Simulation summary

The 193Ir Mössbauer spectrum of Ho3Ir2Ge3 (Cmcm) was studied in r²SCAN, where its nuclear quadrupole splitting of Ir equals 4.17 mm/s, its Ir-site Vzz equals 27.0 ×10²¹ V/m² and its η of the EFG at Ir equals 0.06.
Within r²SCAN, MgZrO3 (R3c, rhombohedral) is found to have a single-axis rms displacement u_rms (Mg, 0 K) of 0.050 Å, a single-axis rms displacement u_rms (Zr, 0 K) of 0.033 Å and a single-axis rms displacement u_rms (O, 0 K) of 0.054 Å.